Simulation summary

Sn at the Si position in anticotunnite Mg2Si (substitution level 1/16) was studied in MACE-MPA-0 (machine-learned potential), where its substitutional energy equals -0.19 eV.
Sn substituting for In in Hf6In2S in Fm-3m (1 in 8) was studied in HSE06, where its calculated HOMO-LUMO gap equals 0.000 eV.
B at the Ge position in Zn2GeO4 in I41/amd, tetragonal (substitution level 1/4) was studied in r²SCAN, where its length of lattice vector a equals 5.814 angstrom, its c lattice constant equals 8.225 angstrom, its mean dopant-site bond length (CN = 4) equals 1.538 angstrom and its change in cell volume per atom equals -4.337 %.
A neutral Ti-site vacancy in HfTi2Si2 in P4/mbm, tetragonal (30-atom simulation cell) was studied in r2SCAN+SOC, where its near-Fermi-level density of states (DOS, window half-width ≈ 0.4 eV) equals 0.689 states/eV per atom.
SrPdP in P-6m2 was studied in GGA-PBEsol (remark: without LO-TO splitting), where its ω_max(Γ) equals 310 1/cm.
Within GGA-PBEsol, the (10-10) facet of FeAl6Si2 in P-62m, hexagonal (film thickness 17.3 Å) is found to have a work function of 3.97 eV.
The (10-10) facet of Zr6VGa2 in P-62m, hexagonal (film thickness 19.6 Å) was studied in GGA-PBEsol, where its average nearest-neighbor distance equals 2.767 angstrom, its film thickness measured between the outermost atomic centers equals 17.73 angstrom and its minimum atomic pair distance r_min equals 2.636 angstrom.
TiAlMo12 in P2/m, monoclinic was studied in MACE-MPA-0 (machine-learned potential), where its formation enthalpy equals -0.09 eV/atom.